Calculated properties

TaRuC in P-62m / DFT-PBEsol / K0 339 GPa
MgSc3Mn2 in P4/mmm / DFT-HSE06 (remark: doubtful: it relaxed to a cell whose proportions differ from the given one's by over 8%) / K0 58 GPa
PtAl5 in P-3m1 / DFT-PBEsol / K0 102 GPa
Na2SiSeO6 in R3 / DFT-PBEsol / K0 102 GPa
NbGe2 in I4/mmm / MACE-MPA-0 (machine-learned potential) / K0 159 GPa
Hf2RhCu in P4/mmm / PET-OMAD-S (machine-learned potential) / K0 145 GPa
HfNbPtS6 in P3m1 / rVV10 / K0 45 GPa
TaW3 in Immm / EAM (force field) / K0 274 GPa
PbCaS2 in R-3m / MACE-MPA-0 (machine-learned potential) / K0 54 GPa
ZrAuGe2 in P4/nmm / DFT-PBEsol / K0 130 GPa
Sn2WS5Se in P3m1 / rVV10 / K0 41 GPa
YSc2GaN4 in Pmm2 / PET-OMAD-S (machine-learned potential) / K0 134 GPa